When the lutetium niobium oxide Lu3NbO7 [Pnma] is calculated with DFT (PBEsol), the crystal density is 8.810 g/cm³, the average distance from each atom to its closest neighbor is 2.061 angstrom, the unit cell dimension a is 7.235 angstrom, the length of lattice vector b is 10.30 angstrom, the c lattice constant is 7.386 angstrom and the average distance from the Lu site to its first coordination shell is 2.287 angstrom.

We ran hybrid DFT (HSE06) on spinel nickel germanate (-3% [110] uniaxial strain) and found that its crystal density is 6.133 g/cm³, its average distance from each atom to its closest neighbor is 1.848 angstrom, its shortest Ge nearest-neighbour distance is 1.767 angstrom, its maximum first-shell bond length around germanium is 1.773 angstrom and its average strain perpendicular to the loading direction is 0.905 %.

We ran r2SCAN+D3(BJ) on C10H2CuF12O4 [P-1] (at 1 GPa) and found that its crystal density is 2.545 g/cm³, its average distance from each atom to its closest neighbor is 1.299 angstrom, its shortest C nearest-neighbour distance is 1.074 angstrom and its maximum first-shell bond length around carbon is 1.536 angstrom.

We ran DFT (r2SCAN) on the tin aluminum carbide SnAl2C [R-3m] and found that its crystal density is 4.748 g/cm³, its average distance from each atom to its closest neighbor is 2.239 angstrom, its unit cell dimension a is 3.191 angstrom, its c lattice constant is 21.98 angstrom and its average Sn-site bond length (2 nearest neighbors) is 2.653 angstrom.

We ran DFT (r2SCAN) on Pb2Zn3SeTe4 [Immm] and found that its crystal density is 7.306 g/cm³, its average distance from each atom to its closest neighbor is 2.857 angstrom, its unit cell dimension a is 4.156 angstrom, its length of lattice vector b is 6.254 angstrom, its c lattice constant is 20.98 angstrom and its average Zn-site bond length (6 nearest neighbors) is 2.970 angstrom.

We ran hybrid DFT (HSE06) on the scandium tungsten nitride ScWN3 [C2/m] and found that its crystal density is 7.008 g/cm³, its average distance from each atom to its closest neighbor is 1.905 angstrom, its unit cell dimension a is 13.12 angstrom, its length of lattice vector b is 3.432 angstrom, its c lattice constant is 5.726 angstrom and its lattice parameter β (conventional cell) is 95.22 degrees.

When NbW5Mo2 intermetallic [P4_2/mmc] is calculated with DFT (r2SCAN), the crystal density is 15.56 g/cm³, the average distance from each atom to its closest neighbor is 2.744 angstrom, the unit cell dimension a is 6.360 angstrom and the c lattice constant is 6.352 angstrom.

We ran DFT (r2SCAN) on the hafnium silicide Hf5Si3 [P6_3/mcm] and found that its crystal density is 11.09 g/cm³, its average distance from each atom to its closest neighbor is 2.705 angstrom, its unit cell dimension a is 7.851 angstrom, its c lattice constant is 5.479 angstrom and its average distance from the Hf site to its first coordination shell is 3.069 angstrom. Measurements on it find a density of 10.83 g/cm³ (Mn5Si3 type) and a = 7.888, c = 5.557 Å (D8_8, possibly stabilised by C, N, O or B impurities).

When the calcium zinc titanium oxide CaZnTi4O8 [Amm2] is calculated with DFT (r2SCAN), the crystal density is 4.920 g/cm³, the average distance from each atom to its closest neighbor is 2.040 angstrom, the unit cell dimension a is 10.03 angstrom, the length of lattice vector b is 2.967 angstrom, the c lattice constant is 9.644 angstrom and the average Zn-site bond length (6 nearest neighbors) is 2.189 angstrom.

We ran DFT (PBEsol) on CeGaO3 (cerium gallate) [R-3c] and found that its crystal density is 7.434 g/cm³, its average distance from each atom to its closest neighbor is 2.048 angstrom, its unit cell dimension a is 5.505 angstrom, its c lattice constant is 13.16 angstrom and its average Ce-site bond length (3 nearest neighbors) is 2.359 angstrom. Measurements on CeGaO3 (perovskite) find a density of 7.333 g/cm³ (from unit-cell volume).

We ran r2SCAN+D3(BJ) on TiNbSe2Te2 [C2/m] and found that its crystal density is 6.184 g/cm³, its average distance from each atom to its closest neighbor is 2.636 angstrom, its unit cell dimension a is 27.31 angstrom, its length of lattice vector b is 3.583 angstrom, its c lattice constant is 6.224 angstrom and its lattice parameter β (conventional cell) is 102.4 degrees.

When Pb2Hg3SeTe4 [Immm] is calculated with DFT (r2SCAN), the crystal density is 8.894 g/cm³, the average distance from each atom to its closest neighbor is 3.013 angstrom, the unit cell dimension a is 4.319 angstrom, the length of lattice vector b is 6.404 angstrom, the c lattice constant is 21.68 angstrom and the average Hg-site bond length (6 nearest neighbors) is 3.091 angstrom.

When Sn2CdBi2 intermetallic [I4/mmm] is calculated with DFT (r2SCAN), the crystal density is 8.428 g/cm³, the average distance from each atom to its closest neighbor is 3.118 angstrom, the unit cell dimension a is 4.158 angstrom, the c lattice constant is 17.50 angstrom and the average Cd-site bond length (8 nearest neighbors) is 3.343 angstrom.

When AgBiTe2 (silver bismuth telluride) [P4/mmm] is calculated with DFT (r2SCAN), the crystal density is 7.947 g/cm³, the average distance from each atom to its closest neighbor is 3.102 angstrom, the unit cell dimension a is 4.387 angstrom, the c lattice constant is 6.210 angstrom and the minimum pair distance r_min around Bi sites is 3.102 angstrom. As measured, AgBiTe2 (room-temperature phase, hexagonal) has a density of 8.3 g/cm³ (298 K, not thermodynamically stable, X-ray).

When chalcopyrite AuInTe2 is calculated with DFT (r2SCAN), the crystal density is 7.055 g/cm³, the average distance from each atom to its closest neighbor is 2.765 angstrom, the unit cell dimension a is 6.440 angstrom, the c lattice constant is 12.87 angstrom and the average Au-site bond length (4 nearest neighbors) is 2.742 angstrom.

When CI5NS2 [P-1] is calculated with HSE06+D3, the crystal density is 3.307 g/cm³, the average distance from each atom to its closest neighbor is 2.117 angstrom, the c lattice constant is 9.794 angstrom and the average distance from the I site to its first coordination shell is 2.541 angstrom.

We ran DFT (r2SCAN) on VFe5 intermetallic [Cmmm] (remark: doubtful) and found that its crystal density is 7.696 g/cm³, its average distance from each atom to its closest neighbor is 2.476 angstrom, its unit cell dimension a is 2.930 angstrom, its length of lattice vector b is 12.08 angstrom, its c lattice constant is 4.026 angstrom and its average Fe-site bond length (12 nearest neighbors) is 2.608 angstrom.

We ran DFT (PBEsol) on the potassium lithium iridium chloride KLiIrCl6 [P312] and found that its crystal density is 3.198 g/cm³, its average distance from each atom to its closest neighbor is 2.422 angstrom, its unit cell dimension a is 6.279 angstrom and its average K-site bond length (6 nearest neighbors) is 3.096 angstrom.

When TiWAs [P-62m] is calculated with DFT (r2SCAN), the crystal density is 10.93 g/cm³, the average distance from each atom to its closest neighbor is 2.577 angstrom, the unit cell dimension a is 6.947 angstrom, the c lattice constant is 3.345 angstrom and the average W-site bond length (12 nearest neighbors) is 2.840 angstrom.

When Mn5Fe4Rh intermetallic [P4/mmm] is calculated with DFT (PBEsol), the crystal density is 8.939 g/cm³, the average distance from each atom to its closest neighbor is 2.422 angstrom, the unit cell dimension a is 2.809 angstrom, the c lattice constant is 14.15 angstrom and the average Rh-site bond length (14 nearest neighbors) is 2.691 angstrom.

When the scandium indium yttrium antimonide Sc2In3YSb6 [P3m1] is calculated with DFT (r2SCAN), the crystal density is 6.228 g/cm³, the average distance from each atom to its closest neighbor is 3.013 angstrom, the unit cell dimension a is 4.270 angstrom, the c lattice constant is 21.18 angstrom and the average Sb-site bond length (6 nearest neighbors) is 3.032 angstrom.

We ran DFT (PBEsol) on Cd6TeS5 [P31m] and found that its crystal density is 5.085 g/cm³, its average distance from each atom to its closest neighbor is 2.546 angstrom, its unit cell dimension a is 7.278 angstrom, its c lattice constant is 6.851 angstrom and its average Cd-site bond length (4 nearest neighbors) is 2.576 angstrom.

When La4MnPdN4 [Cmmm] is calculated with DFT (r2SCAN), the crystal density is 7.130 g/cm³, the average distance from each atom to its closest neighbor is 2.190 angstrom, the unit cell dimension a is 5.316 angstrom, the length of lattice vector b is 12.76 angstrom, the c lattice constant is 5.307 angstrom and the average Mn-site bond length (2 nearest neighbors) is 1.944 angstrom.

We ran DFT (r2SCAN) on the hafnium molybdenum germanide Hf2MoGe2 [P4/mbm] and found that its crystal density is 11.44 g/cm³, its average distance from each atom to its closest neighbor is 2.603 angstrom, its unit cell dimension a is 6.774 angstrom, its c lattice constant is 3.783 angstrom and its average Mo-site bond length (4 nearest neighbors) is 2.650 angstrom.